* an O vacancy near the interface of nitrided SiO2 on the polar faces of 4H-SiC, 4.6 Å into the amorphous SiO2 from interface 1, the Si face, (0001), of 4H-SiC against nitrided SiO2, at a site bonded to 2 Si: r2SCAN (remark: one site in one model; one charge is only metastable; the same calculation in HSE06 missed its lab check) thermodynamic transition level ε(+2/0) relative to the 4H-SiC valence band maximum -0.41 eV, thermodynamic transition level ε(+1/0) relative to the 4H-SiC valence band maximum -0.82 eV, thermodynamic transition level ε(0/-1) relative to the 4H-SiC valence band maximum 3.56 eV